transition state in the aqueous oxidation of the Si-B bond of Si(OH)3-BH3⁻ (a cluster model of boron-doped silicon) by peracetic acid, 3 further explicit waters, etchant at 1 mol/L, one-step oxidation; at this point: Si-O forms, B-O forms, Si-B breaks and O-O breaks; ωB97M-V/SMD//B3LYP-D4; Wiberg bond index (WBI) for the Si-B bond to the departing group 0.82; net atomic charge of the silicon centre from intrinsic atomic orbitals 1.64 e; IAO partial charge of the leaving boron atom -0.78 e; Wiberg bond index of the forming Si–O bond 0.18
gas-phase reaction VOBr3 → VOBr2 + Br; PBE0-D3(BJ); bond dissociation energy at 298 K (as an enthalpy) 250.8 kJ mol⁻¹; ΔS_rxn at 298 K and 1 bar 150 J/(mol K)